PBE predicts that a thin film exposing the (10$\bar{1}$0) face of ZrN (about 8 Å thick, with Hf for the outermost Zr) has a mean nearest-neighbour distance of 2.234 angstrom, a z$_{max}$ − z$_{min}$ of the atomic positions of 6.862 angstrom and a shortest interatomic distance between a substituted site and the remainder of the film of 2.188 angstrom.